Simulation summary

Within PET-OMat-S+D3(BJ) (machine-learned potential), C14H10Br4FeS9 (P-1) (pressurized to 4 GPa) is found to have a lowest zone-center optical phonon frequency (negative if imaginary) of 22.68 1/cm.
CrNi6Sb (P4/mmm) was studied in MACE-MPA-0 (machine-learned potential), where its lowest zone-center optical phonon frequency (negative if imaginary) equals 103.3 1/cm.
Co3Pt4Cu5 (P3m1) was studied in PBEsol, where its lowest zone-center optical phonon frequency (negative if imaginary) equals 22.07 1/cm.
Within SevenNet-0 (machine-learned potential), SrAgAsS4 (I-4) is found to have a lowest zone-center optical phonon frequency (negative if imaginary) of 19.23 1/cm.
Within CHGNet 0.3.0 (machine-learned potential), SrCaFeGeO6 (F-43m) is found to have a lowest zone-center optical phonon frequency (negative if imaginary) of -155.8 1/cm.
In4Al3N6Sb (R3m) was studied in PET-OMAD-S (machine-learned potential), where its lowest zone-center optical phonon frequency (negative if imaginary) equals 18.07 1/cm.
In5BP5Sb (Pmm2) was studied in MACE-MPA-0 (machine-learned potential), where its lowest zone-center optical phonon frequency (negative if imaginary) equals -111.3 1/cm.
Within PET-MAD-S 1.6 (machine-learned potential), InAl2 (P-3m1) (biaxially strained by -2% in the (0001) plane) is found to have a lowest zone-center optical phonon frequency (negative if imaginary) of 45.00 1/cm.
Within PBEsol, BaAgSi6 (P4/mmm) is found to have a lowest zone-center optical phonon frequency (negative if imaginary) of 58.83 1/cm.
ZnCd3STe3 (P3m1) was studied in PET-OMat-S (machine-learned potential), where its lowest zone-center optical phonon frequency (negative if imaginary) equals 25.57 1/cm.
Within r2SCAN+D3(BJ), C5H4N2O3S2 (P-1) (pressurized to 0.5 GPa) is found to have a lowest zone-center optical phonon frequency (negative if imaginary) of 65.44 1/cm.
Ir5Au (P4/mmm) was studied in PET-OMAD-S (machine-learned potential), where its lowest zone-center optical phonon frequency (negative if imaginary) equals 66.27 1/cm.